First-principles data

| Formula | Space group | System | Method | Resistivity–mean free path product in the basal plane [10⁻¹⁶ Ω m²] | ρ × λ parallel to the c axis [10⁻¹⁶ Ω m²] |
|---|---|---|---|---|---|
| Mo2IrRh | I4/mmm | - | r2SCAN meta-GGA | 7.090 | 8.653 |
| ordered Hf₀.₅Ti₀.₅Sn | P4/mmm | lattice parameters set to HfTiAl₂ values | GGA-PBEsol | 11.63 | 11.76 |